Computed values

Q: What does r²SCAN ΔSCF give for a Ga atom (neighbours O at 1.80, 1.84 and 1.91 Å; H at 1.59 Å; nearest metal Ga at 3.02 Å; 1.59 Å from the defect) at an O vacancy holding one H (charge -1; as H on metal; the missing O was bonded to 2 Ga and 2 Zn; nearest metals Zn at 1.3 Å, Zn at 1.6 Å, Ga at 2.3 Å, In at 2.8 Å and Ga at 3.2 Å) in amorphous InGaZnO4 (cooled at 3 K/ps) (remark: not checked against measurements; a learned potential made the glass; it may ionize in a larger cell; metals trap two of the electrons, and in HSE06 such forms are almost never as stable as charge +1; without the cell's charged background, about 0.2 eV higher per unit of positive charge)?
A: The gallium 2p core-level binding energy minus its mean value in the film without defects is -0.34 eV.